Calculated properties

transition-state theory on optB88-vdW//r2SCAN+rVV10 gives isopropoxodimethylaluminium adsorbed on a full inhibitor layer of acetic acid (bound by AcOH → C2H3O2* + ½ H2; 6.7 per nm²) on pristine Cu(111) (lateral cell area: 1.48 nm²) (remark: not checked against measurements; the inhibitors move aside, over an unknown barrier; with estimated vibrations) an activation energy of non-dissociative desorption at 250 °C (Arrhenius) of 0.66 eV, a common logarithm of k_des in s⁻¹ for the molecularly adsorbed species leaving intact at 150 °C of 11.0 and a common logarithm of k_des in s⁻¹ for the molecularly adsorbed species leaving intact at 250 °C of 12.5.
transition-state theory on optB88-vdW//r2SCAN+rVV10 gives 1,3-diisopropylimidazol-2-ylidene adsorbed on methylated amorphous SiO2 (a model of SiOCH), with 2.8 Si-CH3 and 1.4 OH per nm² (1.45 nm² cell) (remark: not checked against measurements; one patch of a glass that a learned potential made; the slab may have a lower form) an activation energy of non-dissociative desorption at 250 °C (Arrhenius) of 0.99 eV, a common logarithm of k_des in s⁻¹ for the molecularly adsorbed species leaving intact at 150 °C of 6.8, a common logarithm of k_des in s⁻¹ for the molecularly adsorbed species leaving intact at 250 °C of 9.0, a common logarithm of k_des in s⁻¹ for the molecularly adsorbed species leaving intact at 350 °C of 10.6 and a common logarithm of k_des in s⁻¹ for the molecularly adsorbed species leaving intact at 450 °C of 11.6.
transition-state theory on optB88-vdW//r2SCAN+rVV10 gives TaCl5 adsorbed on a full inhibitor layer of (dimethylamino)trimethylsilane (bound by SiMe3(NMe2) → SiC5H14N* + ½ H2; 2.0 per nm²), less one molecule per cell, on pristine W(110) (lateral cell area: 1.48 nm²) (remark: not checked against measurements; with estimated vibrations) an activation energy of non-dissociative desorption at 400 °C (Arrhenius) of 4.48 eV, a common logarithm of k_des in s⁻¹ for the molecularly adsorbed species leaving intact at 250 °C of -25.3, a common logarithm of k_des in s⁻¹ for the molecularly adsorbed species leaving intact at 400 °C of -15.7 and a common logarithm of k_des in s⁻¹ for the molecularly adsorbed species leaving intact at 550 °C of -9.6.
transition-state theory on optB88-vdW//r2SCAN+rVV10 gives MoO2Cl2 adsorbed on a full inhibitor layer of isopropanol (bound by iPrOH + OH* → C3H7O* + H2O; 3.6 per nm²), less one molecule per cell, on amorphous Al2O3 with 7.2 OH per nm² (1.11 nm² cell) (remark: not checked against measurements; one patch of a glass that a learned potential made; the slab has a lower form; with estimated vibrations) an activation energy of non-dissociative desorption at 400 °C (Arrhenius) of 1.25 eV, a common logarithm of k_des in s⁻¹ for the molecularly adsorbed species leaving intact at 250 °C of 5.9, a common logarithm of k_des in s⁻¹ for the molecularly adsorbed species leaving intact at 400 °C of 8.6 and a common logarithm of k_des in s⁻¹ for the molecularly adsorbed species leaving intact at 550 °C of 10.3.
transition-state theory on r2SCAN+rVV10 gives bis(cyclopentadienyl)dimethylhafnium adsorbed on a full inhibitor layer of butanethiol (bound by BuSH + OH* → C4H9S* + H2O; 3.3 per nm²) on amorphous HfO2 with 6.7 OH per nm² (1.19 nm² cell) (remark: not checked against measurements; one patch of a glass that a learned potential made; with estimated vibrations) an activation energy of non-dissociative desorption at 250 °C (Arrhenius) of 0.60 eV, a log10 of the prefactor of molecular desorption in s⁻¹ at 250 °C of 17.8, a common logarithm of k_des in s⁻¹ for the molecularly adsorbed species leaving intact at 150 °C of 10.6, a common logarithm of k_des in s⁻¹ for the molecularly adsorbed species leaving intact at 250 °C of 12.0 and a common logarithm of k_des in s⁻¹ for the molecularly adsorbed species leaving intact at 350 °C of 12.9.
transition-state theory on rev-vdW-DF2//r2SCAN+rVV10 predicts that isopropanol adsorbed on TiN(100) (clean surface) (lateral cell area: 1.16 nm²) (remark: not checked against measurements; its electronic state is in doubt) has an activation energy of non-dissociative desorption at 250 °C (Arrhenius) of 0.71 eV, a common logarithm of k_des in s⁻¹ for the molecularly adsorbed species leaving intact at 150 °C of 8.3, a common logarithm of k_des in s⁻¹ for the molecularly adsorbed species leaving intact at 250 °C of 9.9, a common logarithm of k_des in s⁻¹ for the molecularly adsorbed species leaving intact at 350 °C of 11.0 and a common logarithm of k_des in s⁻¹ for the molecularly adsorbed species leaving intact at 450 °C of 11.7.
transition-state theory on rev-vdW-DF2//r2SCAN+rVV10 gives HfCl4 adsorbed on hydroxylated hexagonal La2O3(0001) (10.0 OH/nm²) (lateral cell area: 1.20 nm²) (remark: not checked against measurements; includes a rearrangement of the surface; the slab has a lower form; the surface has many forms, and lower ones may exist) an activation energy of non-dissociative desorption at 250 °C (Arrhenius) of 3.33 eV, a common logarithm of k_des in s⁻¹ for the molecularly adsorbed species leaving intact at 150 °C of -20.7, a common logarithm of k_des in s⁻¹ for the molecularly adsorbed species leaving intact at 250 °C of -13.1, a common logarithm of k_des in s⁻¹ for the molecularly adsorbed species leaving intact at 350 °C of -8.0 and a common logarithm of k_des in s⁻¹ for the molecularly adsorbed species leaving intact at 450 °C of -4.3.
transition-state theory on HSE06-D3(BJ)//r2SCAN+rVV10 predicts that MoO2Cl2 adsorbed on a full inhibitor layer of butylphosphonic acid (bound by BuPO3H2 + OH* → PC4H10O3* + H2O; 4.7 per nm²), less one molecule per cell, on non-crystalline Ta2O5 with 4.7 surface OH groups per square nanometer (lateral cell area: 1.27 nm²) (remark: not checked against measurements; one patch of a glass that a learned potential made; the reference layer relaxed to a lower form; the slab has a lower form; with estimated vibrations) has an activation energy of non-dissociative desorption at 400 °C (Arrhenius) of 1.28 eV, a common logarithm of k_des in s⁻¹ for the molecularly adsorbed species leaving intact at 250 °C of 5.5, a common logarithm of k_des in s⁻¹ for the molecularly adsorbed species leaving intact at 400 °C of 8.3 and a common logarithm of k_des in s⁻¹ for the molecularly adsorbed species leaving intact at 550 °C of 10.0.
transition-state theory on r2SCAN+rVV10 predicts that MoOF4 adsorbed on a full inhibitor layer of bis(dimethylamino)dimethylsilane (bound by SiMe2(NMe2)2 → SiC6H17N2* + ½ H2; 2.0 per nm²) on pristine Mo(110) (lateral cell area: 1.54 nm²) (remark: not checked against measurements; the inhibitors move aside, over an unknown barrier; with estimated vibrations) has an activation energy of non-dissociative desorption at 400 °C (Arrhenius) of 3.90 eV, a log10 of the prefactor of molecular desorption in s⁻¹ at 400 °C of 17.2, a common logarithm of k_des in s⁻¹ for the molecularly adsorbed species leaving intact at 250 °C of -20.4, a common logarithm of k_des in s⁻¹ for the molecularly adsorbed species leaving intact at 400 °C of -12.0 and a common logarithm of k_des in s⁻¹ for the molecularly adsorbed species leaving intact at 550 °C of -6.7.
transition-state theory on r2SCAN+rVV10 gives tetrakis(dimethylamido)hafnium adsorbed on a full inhibitor layer of trimethoxy(propyl)silane (bound by Si(nPr)(OMe)3 → SiC6H15O3* + ½ H2; 1.9 per nm²) on pristine Ru(0001) (lateral cell area: 1.57 nm²) (remark: not checked against measurements; with estimated vibrations) an activation energy of non-dissociative desorption at 250 °C (Arrhenius) of 0.67 eV, a log10 of the prefactor of molecular desorption in s⁻¹ at 250 °C of 19.1, a common logarithm of k_des in s⁻¹ for the molecularly adsorbed species leaving intact at 150 °C of 11.0 and a common logarithm of k_des in s⁻¹ for the molecularly adsorbed species leaving intact at 250 °C of 12.6.
transition-state theory on rev-vdW-DF2//r2SCAN+rVV10 predicts that SiH4 adsorbed on Si(100)-(2×1), with one Cl on each dimer atom (1.18 nm² cell) (remark: not checked against measurements) has an activation energy of non-dissociative desorption at 250 °C (Arrhenius) of 0.02 eV, a common logarithm of k_des in s⁻¹ for the molecularly adsorbed species leaving intact at 150 °C of 12.8, a common logarithm of k_des in s⁻¹ for the molecularly adsorbed species leaving intact at 250 °C of 12.8, a common logarithm of k_des in s⁻¹ for the molecularly adsorbed species leaving intact at 350 °C of 12.8 and a common logarithm of k_des in s⁻¹ for the molecularly adsorbed species leaving intact at 450 °C of 12.8.
transition-state theory on optB88-vdW//r2SCAN+rVV10 gives Si2Cl6 adsorbed on amorphous Si3N4 with 4.3×10¹⁴ cm⁻² NH2 and 4.3×10¹⁴ cm⁻² NH (lateral cell area: 1.16 nm²) (remark: not checked against measurements; includes a surface proton's move; one patch of a glass that a learned potential made; the slab has a lower form) an activation energy of non-dissociative desorption at 250 °C (Arrhenius) of 1.24 eV, a common logarithm of k_des in s⁻¹ for the molecularly adsorbed species leaving intact at 150 °C of 4.4, a common logarithm of k_des in s⁻¹ for the molecularly adsorbed species leaving intact at 250 °C of 7.2, a common logarithm of k_des in s⁻¹ for the molecularly adsorbed species leaving intact at 350 °C of 9.1 and a common logarithm of k_des in s⁻¹ for the molecularly adsorbed species leaving intact at 450 °C of 10.5.
transition-state theory on ωB97M-V//r2SCAN+rVV10 predicts that HfCl4 adsorbed on amorphous WO3 with 4.1 OH per nm² (a model of tungsten's native oxide) (1.46 nm² cell) (remark: not checked against measurements; one patch of a glass that a learned potential made) has an activation energy of non-dissociative desorption at 250 °C (Arrhenius) of 1.16 eV, a common logarithm of k_des in s⁻¹ for the molecularly adsorbed species leaving intact at 150 °C of 3.5, a common logarithm of k_des in s⁻¹ for the molecularly adsorbed species leaving intact at 250 °C of 6.1, a common logarithm of k_des in s⁻¹ for the molecularly adsorbed species leaving intact at 350 °C of 7.9 and a common logarithm of k_des in s⁻¹ for the molecularly adsorbed species leaving intact at 450 °C of 9.2.
transition-state theory on r2SCAN+rVV10 gives MoCl5 adsorbed on a full inhibitor layer of butanethiol (bound by BuSH → C4H9S* + H*; 5.1 per nm²), less one molecule per cell, on bare TiSi2(001) in the C54 phase (lateral cell area: 1.57 nm²) (remark: not checked against measurements; the slab has a lower form; with estimated vibrations) an activation energy of non-dissociative desorption at 400 °C (Arrhenius) of 2.11 eV, a log10 of the prefactor of molecular desorption in s⁻¹ at 400 °C of 17.4, a common logarithm of k_des in s⁻¹ for the molecularly adsorbed species leaving intact at 250 °C of -2.9, a common logarithm of k_des in s⁻¹ for the molecularly adsorbed species leaving intact at 400 °C of 1.7 and a common logarithm of k_des in s⁻¹ for the molecularly adsorbed species leaving intact at 550 °C of 4.5.
transition-state theory on HSE06-D3(BJ)//r2SCAN+rVV10 predicts that HfCl4 adsorbed on a full inhibitor layer of pyridine (bound by pyridine + H* → C5H6N*; 1.4 per nm²) on non-crystalline TiO2 with 4.1 surface OH groups per square nanometer (lateral cell area: 1.46 nm²) (remark: not checked against measurements; one patch of a glass that a learned potential made; the reference layer relaxed to a lower form; with estimated vibrations) has an activation energy of non-dissociative desorption at 250 °C (Arrhenius) of 1.73 eV, a common logarithm of k_des in s⁻¹ for the molecularly adsorbed species leaving intact at 150 °C of -2.8, a common logarithm of k_des in s⁻¹ for the molecularly adsorbed species leaving intact at 250 °C of 1.1 and a common logarithm of k_des in s⁻¹ for the molecularly adsorbed species leaving intact at 350 °C of 3.8.
transition-state theory on r2SCAN+rVV10 predicts that SiH4 adsorbed on chlorine-passivated Si0.5Ge0.5(100)-(2×1) surface with a single Cl on every dimer atom (lateral cell area: 1.22 nm²) (remark: not checked against measurements; one random arrangement of the alloy) has an activation energy of non-dissociative desorption at 250 °C (Arrhenius) of 0.02 eV, a log10 of the prefactor of molecular desorption in s⁻¹ at 250 °C of 13.0, a common logarithm of k_des in s⁻¹ for the molecularly adsorbed species leaving intact at 150 °C of 12.7, a common logarithm of k_des in s⁻¹ for the molecularly adsorbed species leaving intact at 250 °C of 12.8, a common logarithm of k_des in s⁻¹ for the molecularly adsorbed species leaving intact at 350 °C of 12.8 and a common logarithm of k_des in s⁻¹ for the molecularly adsorbed species leaving intact at 450 °C of 12.8.